Calculated properties

formula & system & method & length of the new La-O bond in the product [Å] \\
\hline
α-cristobalite SiO2(101) with 4.9 single silanols per nm² & reaction O-La(C5H5)2* + H2O → O-La(C5H5)(OH)* + CpH (co-reactant's ligand exchange; following O-H* + LaCp3 → O-La(C5H5)2* + CpH; the grafted La is bonded to two O and two OH of the surface), 1.63 nm² cell & r2SCAN+rVV10 & 2.24 \\